Fe3Mn2NbO24P6 (R3, rhombohedral) was studied in r²SCAN+U, where its bulk over shear modulus equals 2.38, its longitudinal sound speed equals 7.74 km/s, its transverse sound speed equals 4.01 km/s, its mean sound speed equals 4.49 km/s, its Debye temperature equals 576 K and its minimum lattice thermal conductivity equals 1.6 W/(m K).
YAuZn3 (P21/m) was studied in r²SCAN, where its field gradient Vzz (Y) equals 3.83 ×10²¹ V/m² and its field gradient's asymmetry (Y) equals 0.26.
Within r²SCAN+rVV10, RaSb (P-62m) is found to have an energy of formation of -1.08 eV per atom.
NpMn2 (Fd-3m) was studied in r²SCAN, where its magnetisation equals 0.42 T and its spin polarisation at Fermi level equals -67 %. Experimentally, it has a saturation moment per atom of 0.133 μB (Laves phase, polycrystal, 5 K, extrapolated to saturation).